[vdW-DF2] Cs2KIrH6 (space group Fm-3m): electron effective mass = 0.72 electron masses
[LDA] K2 Mg1 Se4 Zn2 (space group C2/m): electron effective mass = 0.18 electron masses
[r2SCAN] Ga1 N5 Y4 (space group Immm) (remark: doubtful): electron effective mass = 0.30 electron masses
[r2SCAN+D3(BJ)] Hg2 Mg1 Te3 (space group I-4m2): electron effective mass = 0.06 electron masses
[PBEsol] Mg2HgZnTe2S2 (space group Fmm2): electron effective mass = 0.13 electron masses
[GLLB-SC] Sr2PCl (space group R-3m): electron effective mass = 0.50 electron masses
[HSE06] F5 In1 K2 (space group P4/mmm): electron effective mass = 0.62 electron masses
[r2SCAN] Zn3BiI3 (space group Pm): electron effective mass = 0.11 electron masses